formula, space group, case, theory, remark, result
TiSi2, Fddd, "randomly placed W atoms on Ti sites, 2.9 per 100 lattice sites, or 9% of the Ti sites", GGA-PBEsol, -, closest W···W contact 3.18 angstrom; minimum W–Ti nearest-neighbor distance 3.15 angstrom; minimum W–Si nearest-neighbor distance 2.54 angstrom; closest Ti···Ti contact 3.15 angstrom; minimum Ti–Si nearest-neighbor distance 2.52 angstrom; closest Si···Si contact 2.49 angstrom
perovskite cell of 8 SrTiO3 units with 2 of its strontium atoms replaced by lead, -, "one quasi-random cell, stress-free, space group Pm, pseudocubic axes a ≤ b ≤ c", PBEsol on r²SCAN+rVV10 geometries, not checked against measurements, mean Born dynamical charge of titanium in the a direction 7.06 e; average Ti Born charge Z* parallel to b 6.84 e; mean Z*_cc(Ti) 6.48 e; mean Born dynamical charge of oxygen in the a direction -3.29 e; average O Born charge Z* parallel to b -3.23 e; mean Z*_cc(O) -3.12 e
wurtzite GaN, P63mc, "Ge on Ga's site next to a vacancy of Ga, net spin 2 μB at charge 0 and 1 μB at charge -1", HSE, such energies were too low in their lab check, "vertical emission energy for recombination of a conduction band electron with the defect in charge state 0 1.15 eV; optical ionization energy (vertical) for electron detrapping from charge -1 2.26 eV; vertical transition energy for radiative hole capture, initial charge state -1 0.95 eV; vertical photoionisation energy for hole release from charge state 0 2.06 eV"
Sb in place of one Mo atom 1.2 Å below the Si-terminated hexagonal MoSi2(10-11) surface, -, Sb relaxes off the site, RPBE on rescaled rev-vdW-DF2 geometries, "the same calculation in rev-vdW-DF2 missed its lab check on pure metals; metastable, as the impurity lies lower away from the site", "substitutional impurity formation energy (μ_Sb set by gaseous SbH3 minus 3/2 H2, μ_Mo by bulk solid Mo) 0.62 eV; energy of segregation from the corresponding site 4.6 Å deep to this site (negative if favorable) -4.17 eV"
ScAl7N8, Cm, "interstitial Ar, an ordered alloy", G0W0@r²SCAN + r²SCAN relaxation energies, the carriers may be the host's own; a lower state may be missing; the guest may have taken a host atom's site; a charge may not be stable; the host's gap may be too narrow; not converged with the cell's size; not checked against measurements, ε(+/2+) − E_v 2.10 eV
amorphous gallium-zinc oxide (1:1 Ga:Zn), -, "Ga atom (bonded to 5 O; 3.04 Å from the defect) at an O vacancy holding two H (charge +2; as one H on metal and a hydroxyl; the missing O was bonded to 1 Ga and 2 Zn; nearest metals Ga at 1.7 Å, Zn at 2.1 Å, Zn at 2.1 Å, Zn at 2.9 Å and Zn at 3.8 Å)", r²SCAN, "not checked against measurements; a learned potential made the glass; without the cell's charged background, about 0.2 eV higher per unit of positive charge; with the core hole its sign may differ", initial-state Ga 1s core-level binding energy shift relative to the Ga average in the defect-free film 0.11 eV; initial-state Ga 1s core-level shift (CLS) from the same atom's binding energy in the pristine structure 0.20 eV
metal-insulator-metal structure with W(110) electrodes and an amorphous Al2O3 dielectric, -, mean line of the regular W atoms inside the electrode in a stack, r²SCAN ΔSCF, "one small model of the interface; the stack has a lower, rebuilt form", "W 4f7/2 BE (vs. E_F, calibrated to one measured line) 31.10 eV"
monoclinic zirconia, -, "(Mg_Zr–C_O) defect complex, charge -2, at a 3-fold site of O, C1 symmetry", RPBE at r²SCAN's lattice, -, carbon–oxygen bond distance in the defect center 1.537 angstrom
ordinary-density a-SiO2 constructed with a bond-switching algorithm, -, "reaction Si-O + HBr → Si-Br + H-O of one molecule with one Si-O bond, at one 1.61 Å bond picked as typical, with the attacked Si bonded to 4 O, and the leaving O to 2 Si at an angle of 146° to the bond", r²SCAN on r²SCAN+rVV10 geometries, not checked against measurements; the glass is a bond-switching model, energy of the pre-reaction complex relative to the gas-phase molecule and the bare glass 1.45 eV
hydroxyl-covered monoclinic HfO2(001) with a bridging OH density of 7.6 × 10¹⁴ cm⁻², -, "intact adsorbed MeOH, coverage 0.95 per nm²", r²SCAN on r²SCAN+rVV10 geometries, -, E_vac(with adsorbate) − E_vac(without adsorbate) -0.54 eV
tungsten (W), Im-3m, "ordered substitutional alloy with Zr occupying 1/16 of the W sites, neutral W15Zr cell of symmetry Pm-3m, in tension along [100], other stresses relaxed", r²SCAN, -, true stress in tension at 1% strain 4.22 GPa; true stress in tension at 2.5% strain 9.96 GPa; true stress in tension at 5% strain 17.7 GPa; true stress in tension at 7.5% strain 23.4 GPa; true stress in tension at 10% strain 27.4 GPa; true stress in tension at 12.5% strain 30.1 GPa
amorphous In-Ga oxide (In:Ga = 1:5), -, "O atom (neighbours Ga at 1.82 Å (which has 5 O), Ga at 2.07 Å (6 O), In at 2.08 Å (5 O)), defect-free, quenched sample 1, 1 eV broadening, energy scale calibrated to ZnO's measured peak", r²SCAN with half a core hole, such values missed their lab check; a learned potential made the glass, "O K-edge absorption onset at a cross section of 0.25 Mb 531.79 eV; normalized first moment of the O K-edge XAS spectrum over 528–548 eV 538.81 eV; O K-edge XANES peak energy (peak 1 of 2) 534.0 eV; E_peak (O K-edge XAS, 2nd of 2 peaks) 538.4 eV"
copper (Cu), Fm-3m, "foreign Pd atom on the (100) crystal face, unreconstructed, with the step along [011], on the vicinal (9 -1 1) surface with terraces 11.4 Å wide, one Pd per 7.6 Å of step", RPBE on rescaled PBEsol geometries, the same calculation in r2SCAN+rVV10 missed its lab check, "terrace-to-step segregation energy (lowest-energy site on each, positive for enrichment at steps) 0.06 eV; change in step formation energy per unit length when Pd moves from a terrace site to a step site -8 meV/Å; log10 of the step-to-terrace site occupancy ratio (most stable site of each, dilute Boltzmann estimate at 25 °C) 1.0; log10 of the step-to-terrace site occupancy ratio (most stable site of each, dilute Boltzmann estimate at 200 °C) 0.6; log10 of the step-to-terrace site occupancy ratio (most stable site of each, dilute Boltzmann estimate at 400 °C) 0.4"
zinc-blende ZnSe, -, "Fe_i, charge +1, 3 unpaired electrons, no free-carrier scattering, 1e20 defects/cm³", r²SCAN + T-matrix and Boltzmann transport, this method missed its lab check on dopants that give free carriers; the defect's scattering is probably a little low; leaves out scattering by the defect's spin or reorientation, κ_lat at room temperature with defect-induced IFC changes alone (defect mass set to zero) 13.9 W/m·K
titanium monosilicide (TiSi), Pnma, "Li diffusion by exchange with a vacancy, on Si's site, paired with a vacancy of Si, axes b < c < a", PBEsol on r²SCAN geometries, not checked against measurements, impurity–vacancy binding energy (positive if attractive) -0.04 eV
lithium fluoride (LiF), Fm-3m, "in shear on (110) along [1-10], other stresses relaxed", RPBE, not checked against measurements; in r2SCAN an instability sets in before the peak, γ_eng at τ_peak 21 %
Cr at the Σ19 (116)[1-10] symmetric tilt grain boundary in bcc Mo, -, "substituting for Mo 0.9 Å from the boundary plane, one solute atom per 0.61 nm²", r²SCAN, this method missed its lab check, E_seg vs. substitutional solute in bulk Mo (E_seg < 0: segregation favored) -0.74 eV
"O interstitial defect in amorphous InGaZnO4, cooling rate = 270 K/ps", -, -, HSE06 (relaxed in HSE06), a learned potential made the glass; not checked against measurements; it may sooner change its charge at some sites; a lower hop is often missed, "standard deviation over sites of the lowest single-hop barrier (charge -2, the spare oxide ion moves on) 0.30 eV"
wurtzite Al0.67Sc0.33N(0001) thin-film capacitor with its top and bottom Pt(111) electrodes shorted together, -, "8 cation planes thick, ordered alloy with zigzag chains of the rarer cation, fcc Pt strained to fit the film, single domain, with In in place of all the outermost cations at its top interface, polarized toward the top interface, at the interface that the polarization points away from", r²SCAN+rVV10, not checked against measurements, "interfacial Al–Pt contact density (Al in the film, Pt in the electrode) 18.1 per nm²; smallest interatomic separation between film-side Al and electrode-side Pt 3.03 angstrom; avg. contact length, film Al to electrode Pt 3.06 angstrom"
antiferrodistortive strontium titanate, -, "Ag_Ti, charge -2, spin 1/2, about Ci symmetry, nucleus: Ti with 6 O at 1.80 to 2.02 Å, 3.89 Å from the atom with the most spin, mean of 2 alike", HSE, some of the distortion may be the host's own, spin-up minus spin-down electron count in the atom's Voronoi cell 0.011 electrons; N_s↑ − N_s↓ in the atom's PAW sphere 0.001 electrons; PAW-sphere p spin population of the atom 0.003 electrons; atomic d spin population ρ_d (PAW sphere) 0.012 electrons
wurtzite aluminum nitride, -, "Tc_Al, net spin 2 μB at charge +2 and 1 μB at charge +1", HSE, such values missed their lab check, emission FWHM at 0 K for electron capture in charge state +2 0.48 eV; photoluminescence linewidth at 0 K for recombination of a valence-band hole with the defect in charge state +1 0.48 eV
InAl7N8, Cm, "Pt_In, an ordered alloy", r²SCAN with HSE06 band edges, a charge may not be stable, highest stable charge state 3 e
Ga replacing As near the interface of Al2O3 on As-terminated GaAs(001), -, "1.5 Å into the GaAs from interface 2, the lower As-terminated (001) face of GaAs against Al2O3, at a site bonded to 1 Al + 1 As + 2 Ga", HSE, one site in one model, "total spin magnetisation in charge state +2 0.00 μ_B; nearest-neighbour distance of the Ga atom (Ga–As), q = +2 2.515 angstrom; intrinsic atomic orbital (IAO) partial charge of Ga in charge state +2 0.03 e"
B3-type AlN with Dy at 25% cation-site occupancy, -, "stress-free, one quasi-random Al36Dy12N48 cell", DFT-LDA, not checked against measurements, cell length a 4.547 angstrom
α-Al2O3, R-3c, "Ca on Al's site next to Hf on Al's site, charge -1, spin 1/2, about C3 symmetry, nucleus: O with 3 Al at 1.83 to 1.97 Å and 1 Hf at 2.06 Å, 2.06 Å from the atom with the most spin, mean of 3 alike", r²SCAN on HSE06 geometries, -, ¹⁷O NQCC 2.58 MHz; spin-up minus spin-down electron count in the atom's Voronoi cell 0.041 electrons
AlBrI on aluminum-terminated D0₂₃-structured ZrAl3(110), -, -, optB88-vdW//rev-vdW-DF2, the same calculation in rev-vdW-DF2 missed its lab check, "formation energy relative to Al(s), HBr(g), HI(g) and H2(g) -3.71 eV"
"aqueous Si–Si oxidation with ClO⁻ as the oxidant at the SiHF-Si edge unit of a Si(100) cluster model (ten-atom Si cage, dangling bonds saturated with hydrogen)", -, "3 further explicit waters, etchant at 1 mol/L, multistep oxidation", r²SCAN-D4/SMD//B3LYP-D4, this method missed its lab check, "Gibbs free energy of association of the separated reactants into the reactant complex at 25 °C 30.4 kJ mol⁻¹; ΔG_TS1 relative to the sum of the isolated reactants (Si–O bond making, T = 25 °C) 39.9 kJ mol⁻¹; Gibbs free energy change for forming the intermediate adduct from the separated reactants at 25 °C -4.9 kJ mol⁻¹; Gibbs energy of the second transition state relative to the separated reactants (Si-O forms, Si-Si breaks and O-Cl breaks, 25 °C) -5.5 kJ/mol; product-complex free energy at 25 °C, referenced to the free reactants -445.4 kJ mol⁻¹"
MgZnO2, Pmc21, "Ir on Mg's site, an ordered alloy", DD-RSH-CAM, "spin-orbit coupling matters here, and is left out; less sure for a partly filled d or f shell; the host's gap may be too wide", ε(2+/3+) − E_v 2.17 eV; E_c − ε(2+/3+) 3.56 eV; ε(+/2+) − E_v 2.72 eV; E_c − ε(+/2+) 3.01 eV; ε(0/+) − E_v 3.58 eV; E_c − ε(0/+) 2.16 eV
OH-terminated amorphous Ta2O5 (4.7 OH nm⁻²), -, "Cl atom (in AlCl; bonded to Al) of the adsorbed product of the step O-H* + O-AlMeCl* → (O)2AlCl* + CH4 (earlier: AlMe2Cl monomer binds at O-H and loses Me as CH4), coverage 0.79 per nm²", PBEsol ΔSCF on r²SCAN+rVV10 geometries, "not checked against measurements; one small patch, and a learned potential made the glass; the surface is metastable, as it has a lower form; the product may have lower forms", Cl 2p3/2 chemical shift referenced to Cl bonded to Al in gas-phase DMAC (dimethylaluminum chloride) -1.18 eV
gaseous Nb(O)HEt2⁺, -, "doublet, rearranged, cation of: diethylhydridooxoniobium", ωB97X-D3(BJ), -, zero-point vibrational energy (ZPVE) 3.904 eV
decomposition of N2H4* into NH2NH* and H* over Rh(111) with MeCp preadsorbed at 1.9 × 10¹⁴ cm⁻², -, 1.57 nm² cell, optB88-vdW//rev-vdW-DF2, the same calculation in rev-vdW-DF2 missed its lab check on clean surfaces' barriers, activation energy from the adsorbed reactant 0.78 eV; activation energy of the reverse reaction from the separately adsorbed products 1.09 eV
Ge(111):Cl (1 Cl per top Ge), -, "etch step F(g) → F (on the site's own Ge), with none of the surface's bonds parted (the first reaction of F• near the Ge-Ge back bond of (*Ge)3GeCl), 1.25 nm² cell", r²SCAN+rVV10, "this method missed its lab check on barriers; a barrierless path may exist; a state is metallic, and so sensitive to the k-mesh; another bond may react more easily; semilocal DFT tends to lower or remove radicals' barriers; the etchant has already bound at the start; the saddle may be that of another motion", kinetic barrier from the starting point of the reaction pathway 0.14 eV; relative TS energy (separated reactants = 0) -2.44 eV